Fe4Co3 (I4/mmm), at 4 GPa; DFT (PBEsol); magnetic moment: 2.23 μB per atom
ordered Ge0.5Sn0.5Te2 (Cmc21); vdW-DF2; density of states within about 0.4 eV of the Fermi level: 0.415 states/eV per atom
ordered Pt2AgIn0.5Ga0.5 (P4/mmm), -1% (001) biaxial strain; MS-B86bl; calculated band gap: 0.00 eV
C6H16CoN10O8 (P-1); optPBE-vdW; magnetic moment: 0.07 μB per atom
Mg5ZnSSe5 (R3); DFT (PBEsol); volume: 24.9 Å³ per atom
GaNbO4 (C2/m); HSE06 hybrid DFT; calculated band gap: 5.13 eV
VCo (Pm-3m), +1% uniaxial strain parallel to [110]; PBEsol+SOC; magnetic moment: 0.91 μB per atom
LiRbGeF6 (P312); RPA@r²SCAN; formation energy: -2.91 eV per atom
RhCuCo4Ti2 (P4/mmm), at 10 gigapascals; DFT (PBEsol); magnetic moment: 0.10 μB per atom
VZrRuN2 (R3m); DFT-LDA; density of states within about 0.2 eV of the Fermi level: 0.712 states/eV per atom; spin polarisation near the Fermi level: 14.13 %; largest spin moment on one atom: 0.982 μB
ZrFe2Ge2 (I4/mmm); AM05; calculated band gap: 0.00 eV
Rh2CrCa (P4/mmm), at 6 gigapascals; HSE06 hybrid DFT; magnetic moment: 0.73 μB per atom
WCrB8 (Pmn21); HSE06 hybrid DFT; calculated band gap: 0.00 eV
CuScBaSe3 (Cmcm), +1.5% uniaxial strain parallel to [100]; HSE06 hybrid DFT; calculated smallest direct gap: 1.852 eV
In2AgCuBa4O8 (I4/mmm); PBEsol+DMFT; largest lasting moment of a d shell in the paramagnet: 0.003 μB; largest instantaneous moment of a d shell: 0.358 μB; mass enhancement of the quasiparticles: 1.000
AlRuTi4C2 (P-6m2); r2SCAN meta-GGA; density of states within about 0.2 eV of the Fermi level: 0.633 states/eV per atom